Computed values

According to r²SCAN+rVV10, Ba4N2HCl (R-3m) has a calculated least direct gap of 1.29 eV.
According to HSE06, Fr<sub>3</sub>KCl<sub>4</sub> (Cmmm) has a calculated least direct gap of 5.57 eV, a calculated band gap with spin-orbit coupling of 5.20 eV and a calculated least direct gap with spin-orbit coupling of 5.38 eV.
According to HSE06, LiCdScBr<sub>6</sub> (P-31c) has a calculated least direct gap of 4.13 eV, a calculated band gap with spin-orbit coupling of 4.01 eV and a calculated least direct gap with spin-orbit coupling of 4.01 eV.
According to HSE06, LiTlMnCl4 (P21/m) has a calculated least direct gap of 5.09 eV and a calculated band gap with spin-orbit coupling of 4.71 eV.
At the HSE06 level, AlSiPS (P3m1) shows a calculated least direct gap of 2.75 eV and a calculated band gap with spin-orbit coupling of 1.70 eV.
According to HSE06, Na<sub>3</sub>Li<sub>3</sub>CoCl<sub>8</sub> (R-3m) has a calculated least direct gap of 4.52 eV.
According to HSE06, NaAg<sub>2</sub>SnCl<sub>8</sub> (P2/m) has a calculated least direct gap of 0.50 eV and a calculated band gap with spin-orbit coupling of 0.37 eV.
According to r²SCAN+rVV10, Rb<sub>3</sub>NpCl<sub>7</sub> (Cm) has a calculated least direct gap of 1.57 eV and a calculated band gap with spin-orbit coupling of 1.46 eV.
According to HSE06, elpasolite Cs2NaBiF6 has a calculated least direct gap of 6.68 eV, a calculated band gap with spin-orbit coupling of 5.21 eV and a calculated least direct gap with spin-orbit coupling of 5.58 eV.
According to HSE06, Rb<sub>4</sub>Au<sub>2</sub>AsP (Amm2) has a calculated least direct gap of 1.50 eV, a calculated band gap with spin-orbit coupling of 1.43 eV and a calculated least direct gap with spin-orbit coupling of 1.43 eV.
At the HSE06 level, AgBiCuO<sub>4</sub> (Imma) shows a calculated least direct gap of 0.51 eV.
At the HSE06 level, C<sub>11</sub>H<sub>12</sub>O<sub>5</sub>N<sub>2</sub> (P1) shows a calculated least direct gap of 3.73 eV and a calculated band gap with spin-orbit coupling of 3.69 eV.